Calculated properties

ordered In0.5Al0.5Sb (space group #156) (ε_biax = +2.4% in the (0001) plane) was studied in SevenNet-0 (machine-learned potential), where its atomic volume equals 34.1 Å³/atom.

ordered Ba0.75Ca0.25H2 (space group #221) was studied in DFT-PBE, where its atomic volume equals 19.1 Å³/atom.